Simulation summary

alpha-Al₂O₃, Ni-for-Al substitution, spin-1 center in the -1 charge state, symmetry close to C3; r2SCAN on HSE06 geometries; total spin-up minus spin-down population of the Al atoms: 0.00 electrons; total spin-up minus spin-down population of the Ni atoms: 1.66 electrons; total spin-up minus spin-down population of the O atoms: 0.33 electrons
gas-phase dissociative electron attachment e⁻ + CrO2H(OiPr) → CrO2H⁻ + OiPr; CCSD(T)//ωB97X-D3(BJ) (remark: not checked against measurements; some of this molecule's thresholds have a large triples correction); thermochemical threshold at 0 K: 1.31 eV
hydroxylated cubic bixbyite Y₂O₃(111) (3.1 bridging OH/nm²), surface Y atom (bonded to 5 O, and to Cl of the adsorbate; 1.5 Å below the adsorbate-free surface's top heavy atom; one of 3 alike) beside the adsorbed product of the step O-H* + TiCl4 → O-TiCl3* + HCl, adsorbed at a surface density of 0.52 × 10¹⁴ per cm²; PBEsol ΔSCF on r2SCAN+rVV10 geometries (remark: its lab check passed, but had no case like this; its calibration, in a metal, may not carry over; the product may have lower forms; less sure for a transition metal in a compound); Y 3d5/2 BE (vs. E_vac of the adsorbate-free surface, one-point calibration to experiment): 160.21 eV
HfO2/SiO2 on Si0.75Ge0.25(001) strained to Si, O atom (bonded to 2 Si at 1.66 to 1.67 Å with an angle of 164°; 2.7 Å from the defect's centre; 2.8 Å into the amorphous SiO2 from the Si0.75Ge0.25/SiO2 interface at the channel's lower face) at interstitial H (charge +1; 2.8 Å into the amorphous SiO2 from the SiO2/HfO2 interface nearest the channel's lower face) in a stack; r2SCAN ΔSCF on HSE06 geometries (remark: atoms' shifts narrowly missed their lab check; one small model of the interface; the alloy is an ordered stand-in); E_B(O 1s, with defect) − E_B(O 1s, same atom without defect): 0.42 eV
Si(110) with H termination away from the reaction site, reaction Ge2H6(g) → Ge2H5* + H* (dissociative adsorption) at two top atoms that face each other across a trough (bare Si and bare Si), in-plane supercell area 1.25 nm²; transition-state theory on rev-vdW-DF2//r2SCAN+rVV10 (remark: r2SCAN+rVV10 missed its lab check on barriers; a barrierless path may exist); log rate (base 10, s⁻¹ per free site) with the gas at 1 Torr as the initial state, at 400 °C: 4.3; log rate (base 10, s⁻¹ per free site) with the gas at 1 Torr as the initial state, at 600 °C: 3.7; log rate (base 10, s⁻¹ per free site) with the gas at 1 Torr as the initial state, at 800 °C: 3.3; log rate (base 10, s⁻¹ per free site) with the gas at 1 Torr as the initial state, at 1000 °C: 3.1
the reaction SiI3OCH3* → SiI2OCH3* + I* on Si-terminated NbSi2(10-12) precovered with 11.7 O per nm², 1.53 nm² cell; RPBE//rev-vdW-DF2 (remark: the surface itself rearranges; the layer rearranges into a lower form than its reference; the layer rearranges into a higher form than its reference, and a lower one may exist; the layer has a lower arrangement that the search missed; may include a further rebuilding of the surface); E_a of the reverse step, with the products adsorbed apart as the reference: 1.64 eV
N2H4 adsorbed on amorphous HfO2 with 6.7 F per nm², coverage 0.84 per nm², intact; RPBE-D3//r2SCAN+rVV10 (remark: not checked against measurements; one small patch, and a learned potential made the glass; the surface is metastable, as it has a lower form; a bond of the surface opens); E_ads (negative for stable adsorption): -1.57 eV
W in Im3̄m, ledge along [01̄1] characteristic of vicinal planes tilted towards (100) from the (211) face, vicinal (411), 4.6 Å terraces, step height 1 ML, no reconstruction, W site with CN = 13 for r_cut = 3.28 Å; DFT (PBEsol); displacement Δz from the ideal bulk site along the outward normal of the vicinal surface: 0.04 angstrom; average change from bulk in the lengths of bonds to neighboring atoms: -0.4 %; centroid of the occupied d-projected DOS with respect to E_F: -3.01 eV